tungsten(IV) sulfide, 2D form, +1.5% uniaxial strain along the shortest lattice vector
functional: PBE
electron affinity χ: 3.97 eV